{"compound": "Ba₂Pd₃CuSn₄", "space_group": "P-4m2, tetragonal", "method": "DFT-r2SCAN", "⟨q_Bader⟩(Ba) [e]": 1.28, "⟨q_Bader⟩(Pd) [e]": -0.85, "⟨q_Bader⟩(Cu) [e]": -0.29, "⟨q_Bader⟩(Sn) [e]": 0.08}
{"compound": "Mn2SiO5", "space_group": "Pnnm", "method": "r2SCAN+U", "⟨q_Bader⟩(Mn) [e]": 1.89, "⟨q_Bader⟩(Si) [e]": 3.32, "⟨q_Bader⟩(O) [e]": -1.42}